Computed values

Within LAK with a full core hole on r2SCAN geometries, an O atom (neighbours In at 2.04 Å (which has 5 O), In at 2.12 Å (6 O), In at 2.23 Å (6 O), Zn at 2.25 Å (5 O); 3.05 Å from the defect) at an O vacancy (charge +2; the missing O was bonded to 2 In, 1 Ga and 1 Zn; nearest metals In at 2.3 Å, Zn at 2.5 Å, Ga at 2.8 Å, In at 2.8 Å and Ga at 3.0 Å) in amorphous InGaZnO_x (In/Ga/Zn molar ratio 1/1/2) (remark: such values missed their lab check; a learned potential made the glass) is found to have an O K-edge NEXAFS onset shift referenced to the same atom without the defect of -0.44 eV and a defect-induced shift of the same atom's O K-edge absorption centroid of 0.05 eV.
Nb on Hf's site next to Si on Hf's site in monoclinic HfO2 (space group P21/c) (net spin 0 μB at charge +1 and 1 μB at charge 0) was studied in hybrid DFT (HSE06) (remark: the host also self-traps holes; such energies were too low in their lab check), where its E_em^vert (h⁺ capture, initial q = 0) equals 3.15 eV and its vertical photoionization energy for hole emission from charge state +1 equals 4.99 eV.
gaseous thd (name: the neutral radical of the 2,2,6,6-tetramethyl-3,5-heptanedionato ligand) was studied in G0W0@ωB97X-D3(BJ)//ωB97X-D3(BJ) (remark: not checked against measurements), where its negative of the energy of occupied level 7 relative to vacuum, counted from the highest, degenerate levels grouped equals 13.0 eV, its negative of the energy of occupied level 8 relative to vacuum, counted from the highest, degenerate levels grouped equals 13.1 eV, its negative of the energy of occupied level 9 relative to vacuum, counted from the highest, degenerate levels grouped equals 13.4 eV, its negative of the energy of occupied level 10 relative to vacuum, counted from the highest, degenerate levels grouped equals 13.5 eV, its negative of the energy of occupied level 11 relative to vacuum, counted from the highest, degenerate levels grouped equals 13.7 eV and its negative of the energy of occupied level 12 relative to vacuum, counted from the highest, degenerate levels grouped equals 13.8 eV.
the aqueous reaction H2F2O2Si2 (SMILES F[Si]1(F)O[SiH2]O1) + H3PO4 → SiF2(OSiH2OH)(OP(O)(OH)2) (undissociated molecules at 1 mol/L in pure water, no explicit solvent) was studied in ωB97M-V/C-PCM//B3LYP-D4 (remark: checked against only a few measurements), where its change in Gibbs energy on reaction at 25 °C equals -93.4 kJ mol⁻¹.
the reaction MoO2* → MoO* + O* on Mo(110) precovered with 7.1 C per nm² (1.12 nm² cell) was studied in harmonic transition-state theory on optB88-vdW//rev-vdW-DF2 (remark: the same calculation in rev-vdW-DF2 missed its lab check on clean surfaces' barriers; the surface itself rearranges; the layer rearranges into a higher form than its reference, and a lower one may exist; the layer rearranges into a lower form than its reference; the layer has a lower arrangement that the search missed; the search may have missed a lower arrangement of the layer; may include a further rebuilding of the surface), where its log10 of the reverse reaction rate per site in s⁻¹ at unit coverages and 300 °C equals -4.8.
An O atom (bonded to 3 Ta of the surface; one of 3 alike) of reacted RuO4 (split into ORu (on Ta) and 3 × O (on Ta)) on clean Ta(110) (coverage 0.81 per nm²) was studied in RPBE ΔSCF on r2SCAN+rVV10 geometries (remark: not checked against measurements; other products may be lower), where its BE(O 1s) + Φ(adsorbate-free surface) − BE(O 1s, O bonded to Ru in RuO₄ gas) equals -3.93 eV.
Ti on Hf's site next to a vacancy of Hf in HfSiO4 (space group I41/amd) (charge -1, spin 1/2, about C1 symmetry, nucleus: Hf with 8 O at 1.97 to 2.36 Å, 2.36 Å from the atom with the most spin) was studied in DD-PBE0 on HSE06 geometries (remark: this charge is never the stable one; the isotropic part lacks core polarization), where its isotropic hyperfine coupling constant of ¹⁷⁷Hf equals -12.6 MHz and its axial part (A∥ − A_iso)/2 of the ¹⁷⁷Hf hyperfine tensor equals -0.42 MHz.
Within ωB97X-D3(BJ), the activated complex in the gas-phase protolytic reaction between SiCl₄ and CH₃SH that yields SiCl₃SCH₃ and HCl (singlet path) is found to have an unsigned imaginary frequency ν_i of 598 cm⁻¹ and a Σq_Hirshfeld (atoms of reactant 1) of -0.31 e.
Within PBE0-D3(BJ) on r2SCAN+rVV10 geometries, the reaction Al-N + H2S → Al-SH + H-N of one molecule with one Al-N bond in amorphous-phase AlN (at one 1.87 Å bond picked as typical, with the attacked Al bonded to 4 N, and the leaving N to 3 Al at angles of 110° and 114° to the bond) (remark: the same calculation in r2SCAN+rVV10 missed its lab check on reaction energies; a learned potential made the glass; other bonds change too; the search is unsure in glasses with a metal; the molecule falls apart with no barrier; the attacked bond doesn't fully break) is found to have an energy of reaction from the separated gas molecule and glass, negative when energetically favored of 2.82 eV.
Within DFT (r2SCAN), an O vacancy neighboring an O vacancy in alpha-quartz germanium(IV) oxide (charge 0, atom: Ge with 3 O at 1.77 Å and 1 Ge at 2.49 Å, 1.5 Å from the defect) (remark: the vacancy's electrons may be shared out unevenly) is found to have a ground-state q_Bader(Ge) of 1.89 e and a change in Ge Bader charge relative to the perfect crystal of -0.63 e.
Interstitial Au in 4H-SiC (space group P63mc) (4H polytype, charge +1, on the Si site with 4 C at 1.89 to 1.90 Å, atom: Au with 4 C at 2.05 to 2.44 Å and 1 Si at 2.27 Å, part of the defect) was studied in HSE06 ΔSCF on r2SCAN geometries (remark: such values missed their lab check, which had only other elements; the frozen core may make Au's shifts too large), where its Au 4f XPS chemical shift vs. Au on the Si site (q = -3) equals 2.89 eV.
Within r2SCAN+rVV10, the band of the O-H stretch of OH bonded to Si (one mode per cell) at the reacting site after the step O-H* + MoO2Cl2 → O-MoO2Cl* + HCl on OH-modified Si(111) with one Si–OH bond at every surface Si atom (1.2 nm² cell) (remark: an idealized termination; the product may have lower forms) is found to have a mean length of the bonds involved in the stretch of 0.965 angstrom and a bond-parallel Cartesian force constant k_∥ between the two bonded atoms of 48.4 eV/Å².
A Ti interstitial in orthorhombic diantimony triselenide was studied in r2SCAN+rVV10 with HSE06 band edges (remark: a lower state may be missing; a charge may not be stable; such peaks were too low in GaN), where its peak emission energy E_em for hole capture at charge +3 (if radiative) equals 0.52 eV.
Within transition-state theory on PBEsol with r2SCAN+rVV10's prefactor, one adsorbed Bi atom on the bare (110) surface of GaAs (remark: the same calculation in r2SCAN+rVV10 missed its lab check on barriers) is found to have a per-path rate constant for hopping in the direction with the second-lowest barrier at 25 °C of 1.7e-07 s⁻¹, a per-path rate constant for hopping in the direction with the second-lowest barrier at 100 °C of 0.0012 s⁻¹, a per-path rate constant for hopping in the direction with the second-lowest barrier at 250 °C of 30 s⁻¹ and a per-path rate constant for hopping in the direction with the second-lowest barrier at 400 °C of 8100 s⁻¹.
A Mo interstitial in monoclinic zirconium(IV) oxide (space group P2₁/c) (in the growth that favours it most, with chemical potentials relative to the elements of 0 eV for Mo) was studied in r2SCAN with HSE06 band edges (remark: a lower state may be missing; not checked against measurements), where its E_f(q = -1, E_F = E_VBM) equals 10.04 eV and its E_f(q = -2, E_F = E_VBM) equals 14.97 eV.
the aqueous conversion of [Sn(C2HO4)(H2O)3]⁺ (roughly square pyramidal, singlet, ligand bound by 2 carboxyl O, protonated at carboxyl O) to [Sn(C2HO4)(H2O)4]⁺ (pentagonal pyramidal, singlet, ligand bound by 2 carboxyl O, protonated at carboxyl O) (balanced by liquid water; ligand, in any protonation state: oxalate) was studied in r2SCAN-D4/SMD//B3LYP-D4 with no outer waters (remark: not checked against measurements), where its standard Gibbs energy difference (products − reactants) at 25 °C equals 5.8 kJ mol⁻¹.